Calculated properties

compound, system, method, remark, Fermi-referenced Co 2p3/2 XPS binding energy calibrated to a single measured peak [eV]
clean Co(0001) surface, "surface Co atom (bonded to H and 9 Co, and to As of the adsorbate; 0.1 Å above the adsorbate-free surface's top heavy atom) beside reacted AsH3 (split into As (on Co) and 3 × H (on Co)), coverage 1.19 × 10¹⁴ cm⁻²", r2SCAN ΔSCF on r2SCAN+rVV10 geometries, "its lab check passed, but had no case like this; its calibration, in a metal, may not carry over; other products may be lower; about the mean of a spin-split line", 778.35
clean CoSi₂(111) with the surface stacking sequence Si/Co/Si, "surface Co atom (bonded to 7 Si, and to Cl of the adsorbate; 0.5 Å below the adsorbate-free surface's top heavy atom) beside adsorbed atomic Cl, coverage 0.91 × 10¹⁴ cm⁻²", PBEsol ΔSCF on r2SCAN+rVV10 geometries, "its lab check passed, but had no case like this; its calibration, in a metal, may not carry over", 778.28